When one impact of a neutral 25 eV Ar atom on Si(100)-(2×1), with one Br on each dimer atom (incident along the normal, aimed at a point 0.1 Å from the highest atom, which is Br, on a line that passes 0.10 Å from Br 2.1 Å above the top and 0.70 Å from Si at the top, slab at 0 K, depths below the host's highest atom, negative above it) is calculated with r2SCAN molecular dynamics (remark: one trajectory, not a mean), the kinetic energy of the substrate at t = 48.8 fs is 17.00 eV, the kinetic energy of the substrate at t = 89.7 fs is 11.49 eV and the kinetic energy of the substrate at t = 467.7 fs is 7.65 eV. When one impact of a neutral 8 eV He atom on bare W(100) (incident along the normal, on a line that passes 1.18 Å from W at the top and 1.79 Å from W at the top, slab at 0 K, depths below the host's highest atom, negative above it) is calculated with r2SCAN molecular dynamics (remark: one trajectory, not a mean), the kinetic energy of the substrate at t = 25.3 fs is 0.34 eV, the kinetic energy of the substrate at t = 33.9 fs is 0.42 eV, the kinetic energy of the substrate at t = 38.1 fs is 0.49 eV, the kinetic energy of the substrate at t = 41.7 fs is 0.47 eV, the kinetic energy of the substrate at t = 48.7 fs is 0.41 eV and the kinetic energy of the substrate at t = 90.8 fs is 0.17 eV. When one impact of a neutral 6.8 eV Xe atom on bare Pt(111) (incident at 45° from the normal, on a line that passes 1.34 Å from Pt at the top and 1.03 Å from Pt at the top, slab at 0 K, depths below the host's highest atom, negative above it) is calculated with r2SCAN molecular dynamics (remark: one trajectory, not a mean), the kinetic energy of the substrate at t = 133.1 fs is 0.92 eV, the kinetic energy of the substrate at t = 193.1 fs is 1.32 eV, the kinetic energy of the substrate at t = 250.3 fs is 0.78 eV, the kinetic energy of the substrate at t = 278.4 fs is 0.85 eV, the kinetic energy of the substrate at t = 335.1 fs is 1.48 eV and the kinetic energy of the substrate at t = 376.2 fs is 1.63 eV.